Formula & Space group & System & Method & Remark & Result \\
\hline
Mo(N(CH3)2)4 adsorbed on Si-terminated tetragonal MoSi2(112) & - & - & rev-vdW-DF2 & some starts fell apart, so it may be short-lived & ΔZPE of adsorption 0.09 eV; net QTAIM charge on the adsorbate 0.00 e; Δφ on adsorption at 1.65 nm² per adsorbate -1.41 eV; maximum harmonic vibrational wavenumber of the adsorbate 3043 cm^-1 \\
amorphous In-Ga-Zn oxide (In:Ga:Zn = 4:2:3) & - & In atom (neighbours O at 2.09, 2.11, 2.12, 2.15 and 2.17 Å; nearest metal Zn at 3.07 Å; 3.59 Å from the defect) at interstitial H (charge +1; as a hydroxyl; nearest metals Zn at 2.3 Å, In at 2.6 Å, In at 2.6 Å, Zn at 2.6 Å and In at 3.0 Å) & LAK on r2SCAN geometries & such values missed their lab check, which had only other elements; a learned potential made the glass; the structure isn't a minimum in HSE06; includes a lasting rearrangement of the glass & nuclear quadrupole interaction constant C_Q(¹¹⁵In) -193 MHz; electric field gradient asymmetry parameter 0.73 \\
amorphous Ga-Zn mixed oxide with a molar Ga-to-Zn ratio of 5:1 & - & O atom (bonded to 3 Ga; 3.38 Å from the defect) at interstitial H (charge +1; as a hydroxyl; nearest metals Ga at 2.4 Å, Zn at 2.4 Å, Ga at 2.6 Å, Ga at 3.1 Å and Ga at 3.2 Å) & HSE06 on r2SCAN geometries & such values missed their lab check; a learned potential made the glass & C_Q (e²qQ/h) of ¹⁷O 5.92 MHz \\
fluorite-type AuIn$_{2}$ & - & r2SCAN structure & r2SCAN + SOC + Boltzmann transport with a constant mean free path & the same calculation in r2SCAN missed its lab check & normal Hall coefficient at 295 K (low field, negative for n-type conduction) 0.794 ×10⁻¹⁰ m³/C \\
AlN & - & vacancy–zirconium complex ($\mathrm{V_{Al}}$–$\mathrm{Zr_{Al}}$), in the lowest form on its migration path & r2SCAN & a rival form or path lies close; not checked against measurements & lowest principal value of the elastic dipole tensor for q = -2, E$_{F}$ = E$_{VBM}$ (positive = expansive) -11.6 eV; intermediate principal value of the elastic dipole tensor (positive = expansive) for charge state -2, Fermi level at the VBM 28.0 eV; P$_{1}$ in the -2 charge state for E$_{F}$ = E$_{v}$ (elastic dipole principal values ordered P$_{1}$ ≥ P$_{2}$ ≥ P$_{3}$, positive for dilatation of the crystal) 30.6 eV \\
amorphous GeO2 & - & reaction Ge-O + H2 → Ge-H + H-O of one molecule with one Ge-O bond, at one 1.76 Å bond picked as typical, with the attacked Ge bonded to 4 O, and the leaving O to 2 Ge at an angle of 126° to the bond & r2SCAN on r2SCAN+rVV10 geometries & the same calculation in r2SCAN+rVV10 missed its lab check on reaction energies; a learned potential made the glass; reducing the cations instead may be far more favourable & E(product) − E(empty glass) − E(free molecule) 0.55 eV \\
the reaction CCN* → C2* + N* on Al/Rh-terminated RhAl(110) & - & - & optB88-vdW//rev-vdW-DF2 & not checked against measurements & reaction energy relative to isolated adsorbed species, without coadsorbate interactions -0.10 eV \\
wurtzite GaN & P63mc & O on N's site next to Zn on Ga's site, charge 0, atom: Ga with 3 N at 1.92 to 1.93 Å and 1 O at 1.96 Å, 2.0 Å from the defect & r2SCAN & - & net Bader charge on Ga in the ground state 1.66 e; Ga Bader charge variation ΔQ with respect to the perfect lattice 0.05 e \\
zinc blende BP & No. 216 & silicon interstitial ($\mathrm{Si_{i}}$), neutral, 1e20 defects/cm³ & PBEsol (partly with r2SCAN force constants) + T-matrix and Boltzmann transport & the same calculation in r2SCAN missed its lab check; from a small supercell, whose images affect the defect strongly & lattice thermal conductivity κ$_{L}$ at 300 K for a boundary mean free path of 20 nm 24.6 W/(m K); lattice thermal conductivity κ$_{L}$ at 300 K for a boundary mean free path of 100 nm 50.9 W/(m K); lattice thermal conductivity κ$_{L}$ at 300 K for a boundary mean free path of 1000 nm 88.2 W/(m K) \\
polar orthorhombic (Pca21) Hf0.5Zr0.5O2 with Mn on 3.12% of the cation sites and compensating vacancies on 1.56% of the O sites & - & stress-free, one quasi-random Zr16Hf15MnO63 cell, lowest unconstrained path found for polarization reversal in 32 formula units & HSE06 on r2SCAN+rVV10 geometries & not checked against measurements & transition-state energy for polarization switching, relative to the initial polar state 44.8 meV per formula unit \\
gaseous Te(iPr)Cl & - & - & PBE0-D3(BJ) & - & d(Te-C), centre to ligand 2.159 angstrom; d(Te-Cl), centre to ligand 2.340 angstrom; IAO atomic charge at the Te center 0.40 e; central-atom Te charge from Bader charge analysis 0.60 e \\
SiTi & No. 62 & 0.2 at.% excess Ti & RPBE + transition-state theory with r2SCAN vibrations & the same calculation in r2SCAN missed its lab check on diffusion in compounds; leaves out a mechanism that could be faster; a lower path may exist & activation energy for net-transport (not tracer) diffusion of Si along the b axis at 300 °C 1.26 eV; log10 of the mass-transport (non-tracer) diffusion coefficient of Si along the b axis in cm²/s at 100 °C -20.2; log10 of the mass-transport (non-tracer) diffusion coefficient of Si along the b axis in cm²/s at 300 °C -14.2; log10 of the mass-transport (non-tracer) diffusion coefficient of Si along the b axis in cm²/s at 400 °C -12.6 \\